| Formula | Symmetry | Functional | Mixing energy relative to CaMgSn and CaMgGe in the P4/nmm structure [meV per atom] |
|---|---|---|---|
| ordered CaMgSn₀.₇₅Ge₀.₂₅ | I4mm, #107 | LDA | 8.706 |